First-principles data

| crystal | system | functional | remark | result |
|---|---|---|---|---|
| amorphous SiO2 with 4.1 OH per 100 Å² of surface | MoOF4 adsorbed on a full inhibitor layer of acetic acid (bound by AcOH + OH* → C2H3O2* + H2O; 3.4 per nm²), less one molecule per cell,, surface cell area 1.45 nm², p = 10 Pa | transition-state theory on HSE06-D3(BJ)//r2SCAN+rVV10 | not checked against measurements; one patch of a glass that a learned potential made; the slab has a lower form; with estimated vibrations | log10 of the equilibrium fractional coverage of the molecular (non-dissociated) precursor state at 400 °C, ignoring its reactions -6.4 |
| a-Si3N4 with 4.3 NH2/nm² and 4.3 NH/nm² | tris(dimethylamino)(methyl)silane adsorbed, surface cell area 1.16 nm², p = 10 Pa | transition-state theory on ωB97M-V//r2SCAN+rVV10 | not checked against measurements; one patch of a glass that a learned potential made; the slab has a lower form | log10 of the equilibrium fractional coverage of the molecular (non-dissociated) precursor state at 250 °C, ignoring its reactions -6.8 |
| bare (110) face of tungsten | hexafluoroacetylacetone (enol) adsorbed, surface cell area 1.13 nm², p = 10 Pa | transition-state theory on r2SCAN+rVV10 | - | log10 of the equilibrium fractional coverage of the molecular (non-dissociated) precursor state at 250 °C, ignoring its reactions 0.0 |
| bare Ru(0001) | H2O adsorbed on a full inhibitor layer of butanethiol (bound by BuSH → C4H9S* + ½ H2; 5.7 per nm²), 1.57 nm² cell, gas at 10 Pa | transition-state theory on r2SCAN+rVV10 | this method missed its lab check on layers' densities and losses | log10 of the equilibrium fractional coverage of the molecular (non-dissociated) precursor state at 250 °C, ignoring its reactions -9.6 |